First-principles data

With r²SCAN, we obtain for V2Sc2Ge2C (I4/mmm, #139) a carbon electric field gradient (V_zz) of 1.39 ×10²¹ V/m² and a C-site field-gradient asymmetry parameter of 0.22.
Calculations on AlFe8Ta3 (P3m1, #156) with r²SCAN yield a free-carrier plasma frequency of 2.28 eV, an rms band velocity at the Fermi level of 2.12 ×10⁵ m/s, a product of resistivity and mean free path of 21.6 ×10⁻¹⁶ Ω m², a lowest plasma frequency ω_p of 2.08 eV, an ω_p,max of 2.37 eV and a ρλ product along the best axis of 20.4 ×10⁻¹⁶ Ω m².
With r2SCAN+rVV10, we obtain for C6H20CuN4O6 (P-1) a volume magnetization μ_0M of 0.040 T.
With r2SCAN+rVV10, we obtain for Mo2TeSe3 (P-6m2, #187) a B/G ratio of 1.42, a longitudinal acoustic velocity of 3.62 km/s, a transverse acoustic velocity of 2.18 km/s, an average speed of sound of 2.41 km/s, a θ_D of 257 K and a κ_min of 0.57 W/mK.